DFT results

| Compound | Symmetry | Case | Theory | Remark | Result |
|---|---|---|---|---|---|
| GaAu₂ | Cmc2₁ | - | GGA-PBEsol | - | density 15.31 g/cm³; energy above the lowest-energy combination of other phases -5 meV per atom; total DOS at the Fermi energy 0.16 per eV per atom |
| CuSn2As3 | Cc | (13-1) surface | RPBE | - | surface energy per unit area 0.4 J m-2 |
| luzonite-type Ga₃InP₄ | P4̄3m | - | r2SCAN+rVV10 | - | incompressibility 84 GPa |
| HfGeS₃(001) slab | Pnma | - | r2SCAN+rVV10 | - | surface energy per unit area 0.2 J m-2 |
| InErF₆ | Fm3̄m | - | HSE | 4f levels left out | calculated band-gap energy 8.3 eV |
| MgCu₂SiSe₂S₂ | Pmn2₁ | - | the study of doping limits (r2SCAN, against HSE06's band edges) | - | p-type doping limit above the VBM -0.01 eV; n-type doping limit below the CBM 1.423 eV |
| Ag₂CaSr | Pmma | - | r²SCAN | - | net magnetization 0.0 Bohr magnetons per atom |
| In₂Pt(110) slab | Fm3̄m | - | r2SCAN+rVV10 | - | surface energy per unit area 1.2 J m-2 |
| CuGa3(NO2)4(NO3)16 | C2 | (110) surface | r2SCAN+rVV10 | may be polar | surface energy per unit area 0.2 J m-2 |
| NbNiLiO₄(110) slab | P4₃22 | - | the study of adsorption in HSE06+D4 (starting from r2SCAN's structures) | - | ΔE_ads(CO) at the HSE06-D4 level -0.52 eV; ΔE_ads(H₂O) at the HSE06-D4 level -0.80 eV; E_ads(CO) − E_ads(H₂O) (HSE06+D4) 0.28 eV |
| B2 ZnNi | - | - | r2SCAN+rVV10 | the magnetic order is undecided | largest local moment 0.21 Bohr magnetons; μ_0M_s 0.10 T; absolute value of the spin polarization at EF 10 %; energy of the lowest non-ferromagnetic order relative to the ferromagnetic state 3.6 meV per magnetic atom |
| HgSnS3 | Cc | - | r²SCAN | - | net magnetization 0.0 Bohr magnetons per atom |